Calculated properties

B1 Nb1 O4 in F-43m, F_O, substituted fraction x = 1/16 by hybrid DFT (HSE06) -> theoretical widest gap in the density of states around E_F 4.817 eV, theoretical energy gap between occupied and unoccupied states 0.736 eV, net spin magnetisation per cell 1 μ_B, largest local spin magnetic moment μ_spin 0.239 μ_B
Ge1 Ni2 Zn2(10-10) in P-3m1, 3.4 Å thick by r2SCAN+rVV10 (remark: doubtful: it includes the strain energy of another functional's geometry) -> surface energy per unit area 1.99 J m⁻²
Mg6CoNiAu4 in I4/mmm by MVS -> total magnetic moment per atom 0.12 μB/atom
La2Sc4Ge3O2 in I4/mmm, (101) surface, 8.4 Å film by DFT (PBEsol) -> electronic density of states near the Fermi level (within about 0.2 eV) 0.667 states/eV per atom
Ga1 Zn2 in I4/mmm, Zn_Ga^0, periodic cell with 27 atoms by DFT (r2SCAN) -> mean radial shift ⟨Δr⟩ of the defect's first neighbours (negative if inward) -0.001 Å, greatest distance moved by any host atom 0.068 Å
S7 Se1 V2 W2 in Cm, v_W^0 (next to 5 S and 1 Se), pure-element reservoirs, 24-atom supercell by DFT-LDA (remark: doubtful: it includes the strain energy of another functional's geometry) -> energy of formation 5.70 eV
Al1 Ru5 Ti4(101) in P4/mmm, 8.9 Å thick by DFT (PBEsol) -> surface energy per unit area 3.20 J m⁻²
Nb8 Ru1 in I4/mmm by DFT (r2SCAN) -> volume 17.4 A^3/atom
Al2 Au1 Ga1 La1 in Imm2 by hybrid DFT (HSE06) -> theoretical bandgap 0.00 eV
Co2 Cu1 Sc4 in R-3m by optB86b-vdW (remark: doubtful: it includes the strain energy of another functional's geometry) -> formation energy -0.27 eV/atom
Hg1 S2 Te1 Zn2 in Imm2 by PET-MAD-S 1.6 (machine-learned potential) (remark: without LO-TO splitting) -> ω_max(Γ) 303 cm-1
Al2 O6 Pb1 Zr1(10-10) in P-3m1, 6.0 Å thick by vdW-DF3-opt2 -> EA 3.41 eV